Calculated properties

[vdW-DF2] K4MnBr6 (R-3c), neutral vacant K site (8-fold site), calculated in a cell of 44 atoms: net spin moment of the cell = 19 μB, largest spin moment on one atom = 4.247 μB